{"formula": "reaction Ni(CH2CHCH2)2* → Ni(CH2CHCH2)* + CH2CHCH2* on Ni-terminated δ-Ni2Si(100) (axes b < a < c) precovered with 22.9 Ni per nm²", "case": "supercell area of 1.05 nm²", "xc": "harmonic transition-state theory on optB88-vdW//rev-vdW-DF2", "remark": "the same calculation in rev-vdW-DF2 missed its lab check on clean surfaces' barriers; close to its periodic image, so may depend on the cell's size; an adsorbed state may be short-lived; no saddle, as the path falls straight to the products; may be too fast, as any rise to the separated fragments isn't counted", "log10(kf/s⁻¹) at 200 °C": 10.7, "log10(kf/s⁻¹) at 300 °C": 11.0, "log10(kf/s⁻¹) at 400 °C": 11.2}
{"formula": "AlH2I* → AlH2* + I*, Al/Cu-terminated θ-CuAl2(101)", "xc": "harmonic transition-state theory on r2SCAN+rVV10//rev-vdW-DF2", "remark": "the same calculation in rev-vdW-DF2 missed its lab check on barriers; the saddle has no imaginary mode on a rigid slab", "log10(kf/s⁻¹) at 200 °C": 13.0, "log10(kf/s⁻¹) at 300 °C": 13.1, "log10(kf/s⁻¹) at 400 °C": 13.1, "log10 of the reverse rate constant in s⁻¹ at 300 °C, per site at unit coverages": 10.4, "reactive sticking coefficient at 300 °C (log10)": 0.0}